DFT results

hybrid DFT (HSE06) run on wurtzite ZnO (P63mc), Cu on Zn's site next to a vacancy of Zn, charge -1, spin 1, about Cs symmetry, nucleus: Cu with 4 O at 1.82 to 1.93 Å, part of the defect and with the most spin (remark: transition-metal guests' couplings missed their lab check; much of the isotropic part may be the PAW potential's error; the orbital term is left out, and may be large) finished: isotropic hyperfine coupling constant a_iso for ⁶³Cu = -236 MHz
r2SCAN on HSE06 geometries run on bixbyite indium oxide (Ia-3), copper at the indium position, charge -1, spin 1/2, on the In site with 6 O at a mean 2.19 Å, about C2 symmetry, nucleus: Cu with 4 O at 1.99 to 2.17 Å, part of the defect and with the most spin (remark: transition-metal guests' couplings missed their lab check; much of the isotropic part may be the PAW potential's error; the orbital term is left out, and may be large) finished: isotropic hyperfine coupling constant a_iso for ⁶³Cu = -299 MHz